Simulation summary

We ran GW (G₀W₀@PBE) on zinc blende HfC (#216) (remark: doubtful: the step to a band edge, which was taken from another method's bands, may not hold here) and found that its computed band gap is 0.50 eV.